Relaxed structures from a DFT study of O at the coincidence interface of Ir(111) with N-terminated TiN(111)

They can include metastable forms and reference structures, such as a clean host or a free molecule. Learned potentials proposed many of the starting structures, and made any amorphous part.

A slab (Ir93N52OTi39), relaxed in r2SCAN with the first 42 atoms held:
185
Lattice="10.8748 0 0 -5.4374 9.4178 0 0 0 32.82" pbc="T T F"
Ti 7.55 0.943 12.436
Ti 2.505 2.425 12.401
Ti 5.468 3.04 12.425
Ti 3.389 5.272 12.439
Ti 1.255 7.512 12.445
Ti 4.16 8.182 12.442
Ti -3.866 8.955 12.449
Ti 4.538 0.226 12.466
Ti -0.409 1.743 12.467
Ti 8.428 3.881 12.514
Ti 0.479 4.67 12.451
Ti 6.262 5.952 12.511
Ti -1.74 6.808 12.533
N 2.851 0.74 13.329
N 0.884 2.955 13.33
N 3.794 3.553 13.324
N 10.812 0.065 13.394
N 5.825 1.366 13.387
N 6.695 4.219 13.409
N -1.159 5.136 13.415
N 1.765 5.807 13.392
N 4.616 6.474 13.442
N -3.465 7.292 13.416
N -0.461 7.974 13.44
N 8.801 2.199 13.454
N 2.506 8.688 13.609
Ir -0.15 0.739 15.307
Ir 2.589 0.84 15.314
Ir 7.947 0.832 15.347
Ir 5.299 0.951 15.302
Ir -1.645 3.09 15.284
Ir 1.109 3.146 15.314
Ir 3.842 3.274 15.309
Ir 6.533 3.368 15.304
Ir -0.319 5.431 15.304
Ir 2.393 5.567 15.305
Ir 5.172 5.687 15.282
Ir -4.112 7.881 15.308
Ir -1.414 7.909 15.284
Ir 1.184 7.924 15.351
Ir 3.858 7.929 15.352
Ir -2.922 5.562 15.462
O 3.936 2.942 5.359
N 3.725 3.79 6.392
N 10.864 0.011 6.513
N 2.868 0.672 6.495
N 5.923 1.427 6.501
N 8.782 2.182 6.519
N 0.834 2.922 6.511
N 6.68 4.356 6.524
N -1.265 5.076 6.519
N 1.65 5.824 6.515
N 4.611 6.55 6.521
N -3.35 7.238 6.525
N -0.428 7.972 6.522
N 2.512 8.694 6.518
Ti 4.172 1.947 6.965
Ti 9.194 0.492 7.261
Ti 1.243 1.213 7.255
Ti 7.108 2.655 7.273
Ti -0.856 3.39 7.264
Ti 2.003 4.146 7.288
Ti 5.08 4.907 7.305
Ti -2.924 5.561 7.276
Ti -0.018 6.29 7.27
Ti 2.929 7.014 7.263
Ti 5.862 7.756 7.269
Ti -2.098 8.443 7.271
Ti 0.839 9.164 7.266
N 4.598 0.212 8.797
N 7.531 0.966 8.794
N -0.426 1.697 8.793
N 2.505 2.42 8.76
N 5.444 3.146 8.773
N 8.371 3.871 8.811
N 0.407 4.593 8.791
N 3.351 5.296 8.763
N 6.282 6.032 8.805
N -1.683 6.751 8.813
N 1.255 7.484 8.8
N 4.179 8.211 8.797
N -3.775 8.927 8.795
Ti 3.782 3.607 9.825
Ti 10.839 0.031 9.912
Ti 2.93 0.717 9.851
Ti 5.835 1.404 9.881
Ti 8.748 2.167 9.932
Ti 0.818 2.91 9.889
Ti 6.698 4.334 9.929
Ti -1.244 5.077 9.931
Ti 1.715 5.812 9.924
Ti 4.612 6.545 9.94
Ti -3.366 7.243 9.935
Ti -0.408 7.943 9.933
Ti 2.508 8.687 9.915
N 9.193 0.48 11.142
N 1.241 1.212 11.082
N 4.181 1.915 11.068
N 7.111 2.634 11.123
N -0.841 3.385 11.124
N 2.103 4.107 11.079
N 5.027 4.823 11.106
N 0.013 6.287 11.134
N 2.931 7.007 11.141
N 5.837 7.732 11.132
N -2.099 8.447 11.117
N 0.839 9.169 11.136
N -2.931 5.553 11.164
Ir 1.195 0.068 17.503
Ir 3.901 0.08 17.517
Ir 6.59 0.083 17.528
Ir 9.327 0.065 17.526
Ir -0.204 2.394 17.505
Ir 2.517 2.421 17.496
Ir 7.919 2.41 17.498
Ir 5.213 2.456 17.502
Ir -1.57 4.728 17.543
Ir 1.135 4.746 17.504
Ir 3.849 4.791 17.509
Ir 6.553 4.806 17.539
Ir -2.876 7.149 17.547
Ir -0.175 7.114 17.515
Ir 2.507 7.118 17.532
Ir 5.238 7.163 17.501
Ir 1.156 1.638 19.725
Ir 3.873 1.647 19.742
Ir 6.591 1.647 19.716
Ir 9.309 1.634 19.722
Ir -0.21 3.987 19.728
Ir 2.51 3.988 19.735
Ir 5.235 3.997 19.744
Ir 7.948 3.99 19.732
Ir -1.567 6.344 19.748
Ir 1.159 6.339 19.734
Ir 6.589 6.346 19.732
Ir 3.872 6.351 19.734
Ir -2.92 8.694 19.741
Ir -0.189 8.708 19.742
Ir 2.519 8.7 19.721
Ir 5.239 8.701 19.714
Ir -4.277 7.922 21.948
Ir -0.209 0.854 21.95
Ir 2.512 0.862 21.963
Ir 5.243 0.853 21.958
Ir 7.956 0.853 21.954
Ir -1.569 3.204 21.957
Ir 1.163 3.206 21.956
Ir 3.875 3.201 21.972
Ir 6.581 3.212 21.954
Ir -2.922 5.561 21.962
Ir -0.2 5.55 21.963
Ir 2.514 5.57 21.967
Ir 5.236 5.564 21.972
Ir -1.563 7.912 21.977
Ir 1.165 7.921 21.963
Ir 3.879 7.91 21.954
Ir 1.133 0.067 24.147
Ir 3.892 0.07 24.146
Ir 1.175 4.786 24.148
Ir -2.926 7.132 24.139
Ir -0.191 7.142 24.143
Ir 6.609 0.079 24.161
Ir 9.313 0.074 24.175
Ir -0.237 2.406 24.189
Ir 2.531 2.432 24.16
Ir 7.953 2.422 24.18
Ir 5.229 2.467 24.197
Ir -1.579 4.759 24.153
Ir 3.88 4.782 24.199
Ir 6.541 4.774 24.198
Ir 2.551 7.109 24.193
Ir 5.207 7.094 24.191
Ir 1.175 1.602 26.3
Ir 3.846 1.606 26.306
Ir 6.618 1.669 26.287
Ir 2.386 3.918 26.294
Ir -0.226 4.029 26.3
Ir 7.924 3.96 26.29
Ir -1.549 6.347 26.325
Ir 1.113 6.339 26.304
Ir 6.707 6.418 26.293
Ir -2.914 8.712 26.328
Ir -0.167 8.721 26.328
Ir 2.555 8.707 26.286
Ir 5.192 8.696 26.289
